Computed values

- bare (100)-oriented silicon surface with asymmetric dimers in a primitive (2×2) pattern, Al atom (in AlCl2; bonded to 2 Cl, and to Si of the surface) of reacted AlMeCl2 (split into AlCl2 (on Si) and CH3 (on Si)), surface concentration Γ = 0.85 nm⁻²: r2SCAN ΔSCF on r2SCAN+rVV10 geometries (remark: not checked against measurements; other products may be lower) core-level Al 2p3/2 binding-energy shift (relative to Al bonded to C and 2 Cl in gaseous AlMeCl2) -1.80 eV, initial-state part of the Al 2p3/2 shift (relative to Al bonded to C and 2 Cl in gaseous AlMeCl2) 0.77 eV, final-state (screening) part of the Al 2p3/2 shift (relative to Al bonded to C and 2 Cl in gaseous AlMeCl2) -2.57 eV
- reaction PH2Br(g) + e⁻ → PH2(g) + Br⁻(g): CCSD(T)//ωB97X-D3(BJ) (remark: not checked against measurements) thermochemical threshold energy at 0 K -0.61 eV
- wurtzite GaN containing 8.33 at.% gadolinium relative to total cations, (0001) film, +2% biaxial strain, one Ga44Gd4N48 SQS: DFT-PBEsol (remark: not checked against measurements) longitudinal sound speed along c at open circuit 6.99 km/s
- reduced-density amorphous InGaZnO4 (ρ = 5.53 g cm⁻³), O atom (bonded to 1 In, 1 Ga and 2 Zn; 3.54 Å from the defect) at interstitial H (charge -1; as a hydroxyl; nearest metals Zn at 2.6 Å, In at 2.8 Å, Ga at 2.9 Å, Ga at 2.9 Å and In at 3.1 Å): DFT (r2SCAN) (remark: not checked against measurements; a learned potential made the glass; it may ionize in a larger cell; metals trap two of the electrons, and in HSE06 such forms are almost never as stable as charge +1; without the cell's charged background, about 0.2 eV higher per unit of positive charge; with the core hole its sign may differ) initial-state O 1s binding-energy shift (relative to its element's mean in the defect-free film) 0.18 eV, initial-state O 1s binding-energy shift (relative to the same atom without the defect) 0.04 eV
- reaction CH2C(C)C(CH3)CO* + O* → CHC(C)C(CH3)CO* + OH* on the Ru(10-15) surface: rev-vdW-DF2 (remark: the barrier may be far too high, as the path may not begin at the reactant's lowest pose) C-H distance in the transition state (breaking bond) 1.49 Å, H-O distance in the transition state (forming bond) 1.23 Å, magnitude of the transition state's imaginary frequency (rigid slab) 1569 cm-1, net Bader charge on the adsorbate in the transition state -1.91 e, zero-point correction to the forward barrier -0.17 eV
- the gas-phase dissociative ionization e⁻ + AlMe2(SMe) → AlMe2⁺ + SMe + 2 e⁻: CCSD(T)//ωB97X-D3(BJ) (remark: not checked against measurements) thermochemical threshold energy at 0 K 10.15 eV
- amorphous InGaZnO_x (In/Ga/Zn molar ratio 2/1/2), O atom (bonded to 1 In and 3 Zn; 3.81 Å from the defect) at interstitial H (charge +1; as a hydroxyl; nearest metals In at 2.5 Å, In at 2.7 Å, In at 2.8 Å, Zn at 2.8 Å and In at 2.9 Å): DFT (r2SCAN) (remark: not checked against measurements; a learned potential made the glass; includes a lasting rearrangement of the glass; without the cell's charged background, about 0.2 eV higher per unit of positive charge; with the core hole its sign may differ) initial-state O 1s binding-energy shift (relative to its element's mean in the defect-free film) -0.01 eV, initial-state O 1s binding-energy shift (relative to the same atom without the defect) 0.17 eV
- peroxy linkage formed by self-trapped holes (charge state +2) in an amorphous oxide of In and Ga in the atomic ratio 3:1, residing within a few Å of an O atom with states at the top of the valence band, original first shell: 1 Ga at 2.03 Å, 2 In at 2.08 and 2.08 Å: DFT (r2SCAN) (remark: a learned potential made the glass; not checked against measurements, and a related check on crystals missed; a single hole may be bound too weakly; one site in one model) effective correlation energy U -0.34 eV
- gas-phase reaction Si(NMe2)3(OH) → Si(NMe2)3 + OH: ωB97M(2)//PBE0-D3(BJ) (remark: not checked against measurements) bond dissociation enthalpy at 298 K 561.8 kJ/mol
- 4H-SiC, P-on-Si substitution paired with an O interstitial, 4H polytype, charge +1, C1 symmetry, local vibrational mode: the highest of 3 found about its light atoms, an asymmetric C-O-Si stretch: PBEsol at r2SCAN's lattice (remark: the defect has a further local mode, which wasn't calculated) harmonic wavenumber 1260 cm-1
- a free-standing (111) film of 4 cation layers cut from cubic (Fm-3m) HfO2, bare, held to its symmetry: r2SCAN+rVV10 (remark: not checked against measurements; keeps its phase only while its symmetry is held) effective coordination number in cation layer 1 (counted from the surface, mean of both faces) 7.0, effective coordination number in cation layer 2 (counted from the surface, mean of both faces) 8.0
- hydroxylated hexagonal La2O3(0001), with 10.0 OH per nm², N atom (in C6H16HfN2; bonded to 2 C and Hf; one of 2 alike) of the adsorbed product of the step O-H* + O-Hf(NEtMe)3* → (O)2Hf(NEtMe)2* + HNEtMe (earlier: Hf(NEtMe)4 binds at O-H and loses NEtMe as HNEtMe), coverage 0.83 per nm²: r2SCAN+rVV10 (remark: one of several forms of this termination; the surface is metastable, as it has a lower form; the product may have lower forms) bond length N-C 1.44 Å, bond length N-Hf 2.11 Å, height above the adsorbate-free surface's top heavy atom 2.8 Å
- amorphous InGaZnO_x (In/Ga/Zn molar ratio 3/2/1), In atom (with a share of the trapped electrons; neighbours O at 2.13, 2.17 and 2.18 Å; nearest metal In at 2.87 Å; 2.81 Å from the defect) at interstitial H (charge -1; as a hydroxyl; nearest metals Zn at 2.5 Å, Ga at 2.5 Å, In at 2.7 Å, In at 2.8 Å and Ga at 3.0 Å): DFT (r2SCAN) (remark: not checked against measurements; a learned potential made the glass; metals trap two of the electrons, and in HSE06 such forms are almost never as stable as charge +1; without the cell's charged background, about 0.2 eV higher per unit of positive charge; with the core hole its sign may differ) initial-state In 1s binding-energy shift (relative to its element's mean in the defect-free film) 0.50 eV, initial-state In 1s binding-energy shift (relative to the same atom without the defect) 0.58 eV
- amorphous InGaZnO_x (In/Ga/Zn molar ratio 1/2/1), O atom (bonded to 3 Ga; 2.86 Å from the defect) at an O vacancy (charge +2; the missing O was bonded to 3 Ga; nearest metals Ga at 2.5 Å, Ga at 2.7 Å, Ga at 3.3 Å, Zn at 3.3 Å and Zn at 3.4 Å): DFT (r2SCAN) (remark: such values missed their lab check; a learned potential made the glass; includes a lasting rearrangement of the glass) quadrupole coupling C_Q of ¹⁷O 4.78 MHz, field-gradient asymmetry η 0.66
- amorphous InGaZnO_x (In/Ga/Zn molar ratio 5/1/6), In atom (bonded to 5 O; to 6 O without the defect; 2.66 Å from the defect) at an O vacancy (charge 0; the missing O was bonded to 2 In, 1 Ga and 1 Zn; nearest metals Ga at 1.6 Å, In at 1.8 Å, Zn at 2.3 Å, In at 2.7 Å and In at 3.5 Å): DFT (r2SCAN) (remark: not checked against measurements; a learned potential made the glass; with the core hole its sign may differ) initial-state In 1s binding-energy shift (relative to its element's mean in the defect-free film) -0.10 eV, initial-state In 1s binding-energy shift (relative to the same atom without the defect) 0.02 eV
- S substituting for Al at the Σ7 (321)[-111] symmetric tilt grain boundary in CsCl-type RuAl, 3.0 solute atoms per nm²: r2SCAN + Landauer transport (remark: this method missed its lab check on pure metals' clean boundaries; may not be converged) specific resistance added to the clean boundary's -0.050 fΩ m², specific resistance 1.07 fΩ m², mean electron reflection probability 59.4 %, Landauer conductance per area 0.5562 ×10¹⁵ S/m²
- amorphous SiO2 with 4.1 OH per nm², reaction O-[C4H12NSi]* + MoO2Cl2 → O-MoOCl2(O[C4H12NSi])* at a full inhibitor layer of bis(dimethylamino)dimethylsilane (bound by SiMe2(NMe2)2 + H* → SiC4H12N* + C2H7N; 2.1 per nm²), 1.45 nm² cell: r2SCAN+rVV10 (remark: one patch of a glass that a learned potential made; the slab has a lower form) reacting Si-O distance at the transition state (shorter of two) 1.89 Å, reacting Si-O distance at the transition state (longer of two) 2.09 Å, reacting Mo-O distance at the transition state 2.25 Å
- B2 YMg (Pm-3m), structure optimized with r2SCAN: hybrid DFT (HSE06) ballistic conductance per area (across the (001) plane) 0.595 ×10¹⁵ S/m², ballistic conductance per area (across the (110) plane) 0.633 ×10¹⁵ S/m², ballistic conductance per area (across the (111) plane) 0.604 ×10¹⁵ S/m²
- dissociation of adsorbed Ta(NH)I to adsorbed TaI and NH on N-terminated ε-TaN(10-11): rev-vdW-DF2 (remark: this method missed its lab check; the saddle has no imaginary mode on a rigid slab) activation barrier from the adsorbed reactant 0.80 eV
- SiO2 over Si3N4 (model #2), O atom (bonded to 2 Si at 1.68 to 1.69 Å with an angle of 116°; 2.1 Å into the amorphous Si3N4 from the interface) in a stack: PBEsol ΔSCF on HSE06 geometries (remark: atoms' shifts narrowly missed their lab check; one small model of the interface; includes this model's interface dipole) core-level O 1s binding-energy shift (relative to the mean line inside the amorphous SiO2) -0.73 eV, initial-state part of the O 1s shift (relative to the mean line inside the amorphous SiO2) 0.07 eV, final-state (screening) part of the O 1s shift (relative to the mean line inside the amorphous SiO2) -0.80 eV
- gas-phase reaction Zr(NHiPr)(NMe2)3 → Zr(NMe2)3 + NHiPr: ωB97M(2)//PBE0-D3(BJ) (remark: not checked against measurements) bond dissociation enthalpy at 298 K 399.5 kJ/mol
- wurtzite-structure GaN with 6.25% cation-site occupancy by germanium and 2.08% charge-compensating metal-site vacancies, unstressed, disorder represented by a single Ga44Ge3N48 quasirandom cell: DFT (r2SCAN) (remark: the same calculation in r2SCAN+rVV10 missed its lab check) optical permittivity perpendicular to c 5.40, optical permittivity along c 5.54
- adsorbate-free Ir(111), Al atom (bonded to 2 C, and to 3 Ir of the surface) of intact adsorbed AlEt3, surface concentration Γ = 0.98 nm⁻²: r2SCAN ΔSCF on r2SCAN+rVV10 geometries (remark: not checked against measurements; partly dissociated, with a bond stretched by over 18%) core-level Al 2p3/2 binding-energy shift (relative to Al bonded to 3 C in gaseous AlEt3, after adding the adsorbate-free surface's work function) -0.51 eV, initial-state part of the Al 2p3/2 shift (relative to Al bonded to 3 C in gaseous AlEt3, after adding the adsorbate-free surface's work function) 2.24 eV, final-state (screening) part of the Al 2p3/2 shift (relative to Al bonded to 3 C in gaseous AlEt3, after adding the adsorbate-free surface's work function) -2.75 eV
- Cu_Al at the Σ5(310)[001] STGB in NiAl (CsCl structure), solute coverage 1.29 atoms/nm²: LAK + Landauer transport (remark: the same calculation in r2SCAN missed its lab check on pure metals' clean boundaries; may not be converged) specific resistance added to the clean boundary's -0.034 fΩ m², specific resistance 0.561 fΩ m², mean electron reflection probability 35.9 %, Landauer conductance per area 0.6400 ×10¹⁵ S/m²